Simulation summary

formula	system	method	remark	E$_{t}$ − E$_{v}$ (0/-1), Al$_{0.25}$Ga$_{0.75}$N [eV]
Si₂=N• dangling bond with added F near the polar-face Si$_{3}$N$_{4}$/Al$_{0.25}$Ga$_{0.75}$N interface	4.6 Å inside the a-Si$_{3}$N$_{4}$ layer, measured from interface 2 with the N-face (000$\bar{1}$) of Al$_{0.25}$Ga$_{0.75}$N	HSE	one site in one model; a lower structure may be missing; the passivant doesn't stay bonded at the defect; the defect moves or rebonds away from this site; a nearby site is lower; a lower state of another sort isn't counted; this method missed its lab check	1.99